Calculated properties

At the DFT (r2SCAN) level, Ca at the Ga position complexed with B at the Ga position in wurtzite GaN [P63mc, #186] (charge -1, atom: Ca with 5 N at 2.22 to 2.89 Å, part of the defect) shows a Ca Bader charge q (ground state) of 1.45 e.